AgFeS2O8 in C2/m, substitutional Mn on the Fe site (Mn_Fe), 1/4 substitution / GGA-PBEsol (remark: not the ground state; doubtful: the moment doesn't fit the electron count, so bands are partly filled on this k-mesh) / net spin moment of the cell: 18.76 μB / largest spin moment on one atom: 3.879 μB